Computed values

According to DFT (PBEsol), filled skutterudite LaFe4P12 (-0.5% biaxial strain in the (001) plane) has an energy relative to the unstrained structure of 0.896 meV/atom and an average in-plane normal stress (+ tensile, − compressive) of -2.060 GPa. According to PET-OMAD-S+D3(BJ) (machine-learned potential), trigonal TiSiC2 in No. 156 (+2.4% biaxial strain in the (0001) plane) has an energy relative to the unstrained structure of 14.06 meV/atom and an average in-plane normal stress (+ tensile, − compressive) of 7.896 GPa. At the PET-MAD-S 1.6+D3(BJ) (machine-learned potential) level, monoclinic ordered NbAs0.75P0.25 in No. 5 (-0.8% biaxial strain in the (010) plane) shows an energy relative to the unstrained structure of 2.148 meV/atom and an average in-plane normal stress (+ tensile, − compressive) of -2.547 GPa. At the PET-MAD-S 1.6 (machine-learned potential) level, trigonal Y3Sc2InN6 in No. 156 (+0.5% biaxial strain in the (0001) plane) shows an energy relative to the unstrained structure of 0.777 meV/atom and an average in-plane normal stress (+ tensile, − compressive) of 1.870 GPa. At the PET-OMAD-S (machine-learned potential) level, rhombohedral ordered AlP0.5Sb0.5 in No. 160 (-0.8% biaxial strain in the (11-20) plane) shows an energy relative to the unstrained structure of 1.153 meV/atom and an average in-plane normal stress (+ tensile, − compressive) of -0.968 GPa. According to revPBE, a 2D form of VS2 (+3% uniaxial strain in its plane, at right angles to a shortest lattice vector, other dimensions held) (remark: doubtful) has an energy relative to the unstrained structure of 7.062 meV/atom. At the EAM (force field) level, monoclinic TaWMo2 in No. 10 (-1% biaxial strain in the (001) plane) shows an energy relative to the unstrained structure of 4.558 meV/atom and an average in-plane normal stress (+ tensile, − compressive) of -4.549 GPa. At the PET-OMat-S (machine-learned potential) level, Ti2Ru3Al3 in P-4m2 (+0.8% biaxial strain in the (100) plane) shows an energy relative to the unstrained structure of 0.704 meV/atom and an average in-plane normal stress (+ tensile, − compressive) of 0.943 GPa. At the DFT (PBEsol) level, a 2D form of MoS2 (-1% biaxial strain in its plane) shows an energy relative to the unstrained structure of 2.938 meV/atom and an average in-plane stress (tensile positive) of -1.530 N/m. At the PET-OMAD-S (machine-learned potential) level, Nb3B4 in Immm (-2% biaxial strain in the (001) plane) shows an energy relative to the unstrained structure of 14.14 meV/atom and an average in-plane normal stress (+ tensile, − compressive) of -11.35 GPa. According to PET-OMat-S (machine-learned potential), Pt3Ni3GeSi2 in I-4m2 (+0.75% biaxial strain in the (001) plane) has an energy relative to the unstrained structure of 0.820 meV/atom and an average in-plane normal stress (+ tensile, − compressive) of 1.159 GPa. According to DFT-LDA, Ge4STe3 in Pm (+4.5% biaxial strain in the (010) plane, other dimensions held) (remark: doubtful) has an energy relative to the unstrained structure of 24.99 meV/atom. According to MACE-MPA-0 (machine-learned potential), monoclinic Ga3AlP3As in No. 8 (+3% biaxial strain in the (010) plane, other dimensions held) has an energy relative to the unstrained structure of 22.21 meV/atom and an average in-plane normal stress (+ tensile, − compressive) of 5.154 GPa. At the MACE-MPA-0+D3(BJ) (machine-learned potential) level, antifluorite Na2Te (+2.4% uniaxial strain along [111]) shows an energy relative to the unstrained structure of 1.791 meV/atom and an applied uniaxial stress (σ > 0 for tension) of 0.789 GPa. At the DFT-LDA level, GeSi3O8 in C2 (-3% uniaxial strain along [001], other dimensions held) shows an energy relative to the unstrained structure of 1.818 meV/atom and an applied uniaxial stress (σ > 0 for tension) of -1.451 GPa. At the PET-OMat-S (machine-learned potential) level, monoclinic Zn2As2O7 in No. 12 (+2% biaxial strain in the (010) plane) shows an energy relative to the unstrained structure of 4.561 meV/atom and an average in-plane normal stress (+ tensile, − compressive) of 2.909 GPa. According to GFN1-xTB (tight binding), monoclinic ordered Sn0.4Si0.6 in No. 8 (+2% biaxial strain in the (001) plane) has an energy relative to the unstrained structure of 6.652 meV/atom and an average in-plane normal stress (+ tensile, − compressive) of 2.061 GPa. At the r2SCAN meta-GGA level, rhombohedral Cs6OCl4 in No. 167 (+2% uniaxial strain along [0001], other dimensions held) shows an energy relative to the unstrained structure of 1.250 meV/atom and an applied uniaxial stress (σ > 0 for tension) of 0.505 GPa. At the MACE-MPA-0 (machine-learned potential) level, monoclinic HfWO4 in No. 14 (+1% uniaxial strain along [010], other dimensions held) shows an energy relative to the unstrained structure of 0.832 meV/atom and an applied uniaxial stress (σ > 0 for tension) of 2.131 GPa. At the r2SCAN meta-GGA level, orthorhombic ordered Sn0.25Si0.25Ge0.5 in No. 25 (-1% biaxial strain in the (010) plane) shows an energy relative to the unstrained structure of 2.642 meV/atom and an average in-plane normal stress (+ tensile, − compressive) of -1.574 GPa. At the PBE+D3(BJ) level, rhombohedral Al4C3 in No. 166 (+2% uniaxial strain along [0001]) shows an energy relative to the unstrained structure of 5.255 meV/atom and an applied uniaxial stress (σ > 0 for tension) of 7.008 GPa. At the r2SCAN meta-GGA level, In2PAs in Pmn21 (+1.5% shear strain between [010] and [001]) shows an energy relative to the unstrained structure of 0.492 meV/atom and a shearing stress of 0.387 GPa. According to GFN1-xTB (tight binding), orthorhombic CoNi3Si8 in No. 47 (+2% biaxial strain in the (001) plane) has an energy relative to the unstrained structure of 4.980 meV/atom and an average in-plane normal stress (+ tensile, − compressive) of 2.545 GPa. At the PET-OMat-S (machine-learned potential) level, hexagonal KCo2Hg9 in No. 191 (+2% uniaxial strain along [1-100], other dimensions held) shows an energy relative to the unstrained structure of 1.518 meV/atom and an applied uniaxial stress (σ > 0 for tension) of 0.915 GPa. At the PET-OMat-S (machine-learned potential) level, FeBiI in Pmn21 (-2.25% uniaxial strain along [001], other dimensions held) shows an energy relative to the unstrained structure of 5.896 meV/atom and an applied uniaxial stress (σ > 0 for tension) of -3.277 GPa. According to DFT (PBEsol), tetragonal SrCaTi2O6 in No. 121 (+4.5% shear strain between [100] and [001]) has an energy relative to the unstrained structure of 5.870 meV/atom and a shearing stress of 4.569 GPa. At the PET-OMat-S (machine-learned potential) level, hexagonal Zr3Al3C5 in No. 194 (-3.6% biaxial strain in the (11-20) plane) shows an energy relative to the unstrained structure of 43.42 meV/atom and an average in-plane normal stress (+ tensile, − compressive) of -16.49 GPa. According to PET-OMat-S (machine-learned potential), tetragonal ordered Cd0.5Hg0.5Te in No. 123 (+0.75% uniaxial strain along [001]) has an energy relative to the unstrained structure of 0.323 meV/atom and an applied uniaxial stress (σ > 0 for tension) of 0.474 GPa. At the DFT (PBE) level, MgCd2ZnS4 in P3m1 (-3.6% uniaxial strain along [11-20], other dimensions held) shows an energy relative to the unstrained structure of 8.169 meV/atom and an applied uniaxial stress (σ > 0 for tension) of -3.064 GPa. At the PET-OMAD-S (machine-learned potential) level, trigonal AgAuCuSn in No. 156 (-1% biaxial strain in the (0001) plane) shows an energy relative to the unstrained structure of 1.619 meV/atom and an average in-plane normal stress (+ tensile, − compressive) of -1.322 GPa. According to GFN1-xTB (tight binding), tetragonal ordered Sn0.25Si0.75 in No. 115 (+1.8% shear strain between [100] and [001]) has an energy relative to the unstrained structure of 0.945 meV/atom and a shearing stress of 0.694 GPa. According to DFT (PBEsol), Y2Sc3N5 in C2/m (+1.6% uniaxial strain along [100]) has an energy relative to the unstrained structure of 3.320 meV/atom and an applied uniaxial stress (σ > 0 for tension) of 5.498 GPa.